Computed values

compound & symmetry & system & method & remark & result \\
\hline
HfRu2B2 & I4/mmm & at 8 GPa & r2SCAN-L & - & computed energy gap 0.00 eV \\
zinc mercury tin oxide ZnHgSn₂O₆ & R3 & - & DFT (PBEsol) & - & min. optical phonon freq. at Γ (imag. as negative) 63.86 cm^-1 \\
Li2LaScTe4 & P2/m & - & AM05 & - & atomic volume 28.0 Å³ per atom \\
sodium silver fluoride NaAgF₆ & R3̄ & +2% uniaxial strain along [1-100] & r2SCAN+rVV10 & - & computed minimum direct band gap 1.975 eV \\
Ba2SrPbSe4 & P2/m & - & DFT (PBEsol) & - & B0 44 GPa \\
indium telluride In₂Te & P3̄m1 & - & DFT (PBEsol) & - & C13 30.36 GPa; C33 50.99 GPa; C44 28.11 GPa; isotropic Poisson ratio (VRH) 0.276; longitudinal acoustic velocity (polycrystalline average) 2.845 km s⁻¹; shear sound speed (polycrystalline) 1.583 km s⁻¹ \\
intermetallic LiVOsPb & F4̄3m & - & PET-MAD-S 1.6 (machine-learned potential) & - & ΔHf 0.21 eV/atom \\
WNi4 & I4/mmm & on the lattice of WRh4 & PBEsol+DMFT & - & largest long-lived d-shell local moment in the paramagnetic state 0.518 μ_B; highest instantaneous on-site magnetic moment of the d electrons 1.064 μ_B; QP mass enhancement 2.481 \\
V & Im-3m & +1.5% uniaxial strain along [111] & DFT (PBEsol) & - & ρλ along the c-axis 3.275 10⁻¹⁶ Ω m²; strain energy Es 0.739 meV/atom; σ (uniaxial, tension positive) 1.325 GPa \\
RbBaSrO₆I & R3 & - & DFT-LDA & doubtful: it includes the strain energy of another functional's geometry & ΔHf -2.09 eV/atom \\
intermetallic Ca₂Hf₃ZrIr₄ & C222 & - & DFT (PBEsol) & - & B0 131 GPa \\
hafnium tantalum carbide Hf₃TaC & Pm3̄m & - & r2SCAN meta-GGA & - & density of electronic states g(E) within roughly 0.2 eV on either side of the Fermi level 0.921 states/eV per atom \\
La₄SeS₃F₄ & Fmm2 & - & r2SCAN+D3(BJ) & doubtful: it includes the strain energy of another functional's geometry & ΔHf -3.43 eV/atom \\
K2CaTe2 & Ibam & - & WC & - & computed minimum direct band gap 2.341 eV \\
GePb₄C & Cm & - & PET-OMAD-S (machine-learned potential) & doubtful: it relaxed to a cell whose proportions differ from the given one's by over 8%; without LO-TO splitting & maximum zone-center phonon frequency (no LO-TO splitting) 596 cm^-1 \\
barium calcium niobium oxide Ba₂CaNbO₆ & C2/m & -4.5% uniaxial strain along [100], other dimensions held & r2SCAN meta-GGA & - & ⟨dNN⟩ 2.136 Å; shortest Nb–neighbor distance in the first coordination shell 1.958 Å; largest Nb–ligand distance in the first coordination shell 1.981 Å \\